Computed values

Formula  Space group  Theory  Result
SrRh₄Ga₆  P6̄m2  r2SCAN  nearest-neighbour Rh–Ga distance 2.55 angstrom; nearest-neighbour Sr–Ga distance 3.18 angstrom
CaMgCrO4F  C2/c  r2SCAN+U  nearest-neighbour Cr–O distance 1.69 angstrom; nearest-neighbour Mg–F distance 1.91 angstrom; nearest-neighbour Ca–F distance 2.25 angstrom
NiNTe  P2₁/c  r2SCAN+rVV10  incompressibility 16 GPa
KPdSn  C2/m  r2SCAN  magnitude of the Pd quadrupole coupling constant 103 MHz; max. NQR freq. (Pd) 29.7 MHz; Sn-site Vzz 5.93 ×10²¹ V/m²; EFG asymmetry parameter η at the Sn site 0.40
FrNiNbO₂F₄  C2  HSE06  calculated electronic band gap 4.57 eV
Ba3MnPuS6  R-3c  r2SCAN+rVV10  D_calc 5.29 g/cm³
Ba₂Au₃Al₄Sn  P4̄m2  r2SCAN  mean atomic volume 23.4 Å³ per atom
LiNbAs₂O₆  C2  r2SCAN  E_form -1.97 eV atom⁻¹
RbBeInF₄  P2₁/m  r2SCAN  effective mass of electrons 0.95 m_0
K₂RuBr₂Cl₄  Fmmm  r2SCAN+rVV10 shifted to the HSE06 gap  calculated absorption onset energy minus bandgap 1.09 eV; direct absorption edge (α = 10 μm⁻¹) 2.82 eV; direct contribution to the absorption coefficient at 589 nm 0.0089 per μm; theoretical maximum power conversion efficiency of a 0.5 μm thick solar cell from direct absorption 5.9 %
Y₂AlTe  Cmcm  r2SCAN+rVV10  distance between nearest aluminum atoms 2.71 angstrom; nearest-neighbour Y–Te distance 3.07 angstrom; nearest-neighbour Y–Al distance 3.09 angstrom
CsCr₃S₃  P6₃/m  r2SCAN  in-plane electron effective mass m*ab 9.0 m_0; me*[001] 0.46 m_0
Sr₃Al₄Si₂  C2/m  r2SCAN  C44 43.0 GPa; C55 44.0 GPa; C66 39.3 GPa; C15 -11.3 GPa; C25 -10.9 GPa; C35 -17.4 GPa
FrAg4Cl7  Immm  r2SCAN+rVV10  average volume of francium atoms by Bader partitioning 41.1 Å^3; average volume of silver atoms by Bader partitioning 17.1 Å^3; average volume of chlorine atoms by Bader partitioning 26.8 Å^3
Cu3Ga  Imm2  r2SCAN  volume-normalized absorption cross section of a small nanosphere in water (400–700 nm) 20 μm²/μm³; volume-normalized absorption cross section of a small nanosphere in water (700–1350 nm) 2.8 μm²/μm³
Co2Ni2Ir  C2/m  r2SCAN  free-carrier plasma energy without interband screening 5.12 eV; lowest unscreened intraband plasma energy over electric-field directions 4.93 eV; localized surface plasmon resonance quality factor −ε1/ε2 at 633 nm 0.35; αs (opaque sample) 30 %; visible light transmittance of a 10 nm film 16 %; spectral width of the hyperbolic regime 0.00 eV